{"compound": "gaseous Hf(NH3)", "system": "name: amminehafnium", "method": "r²SCAN-D4//ωB97X-D3(BJ)", "remark": "not checked against measurements", "vertical ionization energy [eV]": 5.37, "adiabatic ionization energy [eV]": 5.28}
{"compound": "gaseous Al(EtCp)", "system": "name: (ethylcyclopentadienyl)aluminium", "method": "ωB97M-V//ωB97X-D3(BJ)", "remark": "not checked against measurements", "vertical ionization energy [eV]": 7.83, "adiabatic ionization energy [eV]": 7.50}